At the r²SCAN level, the (0 2 1) surface of gasparite-(La) (LaAsO$_{4}$) shows a surface energy γ of 0.72 J/m². According to r²SCAN, the (2 1 0) surface of CdSiN$_{2}$ (Pna2$_{1}$) (remark: may be polar) has a surface energy γ of 1.88 J/m². At the r²SCAN level, the (0 1 0) surface of Mo$_{8}$ZrSc$_{15}$O$_{48}$ (P1) shows a surface energy γ of 0.86 J/m². At the r²SCAN level, the (11-1) surface of BaBiHf7O16 (P1) (remark: may be polar) shows a surface energy γ of 0.94 J/m². According to r2SCAN+rVV10, the (2 0 $\bar{1}$) surface of In$_{2}$Te$_{5}$ (C2/m) has a surface energy γ of 0.16 J/m². Experimentally, Be (hcp, P63/mmc) has a mean surface energy of 1 J/m². According to r²SCAN, the (10$\bar{1}$0) surface of Be (P6$_{3}$/mmc) has a surface energy γ of 1.97 J/m². According to r²SCAN, the (112) surface of AgZnGaTe3 (Cm) has a surface energy γ of 0.29 J/m². At the r²SCAN level, the (1 1 0) surface of W$_{13}$Ta$_{3}$ (Pm$\bar{3}$m) shows a surface energy γ of 3.43 J/m². At the r²SCAN level, the (11-1) surface of NaBrO2 (P21/c) shows a surface energy γ of 0.04 J/m². According to r²SCAN, the (1 0 0) surface of Pd$_{3}$RhSi$_{8}$ (Pm$\bar{3}$m) has a surface energy γ of 1.11 J/m². According to r²SCAN, the (021) face of gold vanadium nitride (AuV47N24) (Cm, No. 8) has a surface energy γ of 2.70 J/m². At the r²SCAN level, the (111) surface of TmCoGe2 (Cmcm) (no spin) shows a surface energy γ of 1.25 J/m².